First-principles data

GeIn5 (Cmmm) | r2SCAN+SOC | D(E) averaged from about 0.2 eV below to about 0.2 eV above E_F: 0.455 states/eV per atom
Ag2P2Sr (I4/mmm), on the lattice of SrPd2P2 | DFT (PBEsol) | D(E) averaged from about 0.2 eV below to about 0.2 eV above E_F: 0.281 states/eV per atom | intraband plasma frequency ω_p (isotropic average): 3.188 eV | unscreened plasma energy in the basal plane: 3.366 eV | c-axis Drude plasma frequency: 2.799 eV | ρ_0λ averaged over transport directions: 31.81 10⁻¹⁶ Ω m² | ρ_0λ within the basal plane: 29.21 10⁻¹⁶ Ω m²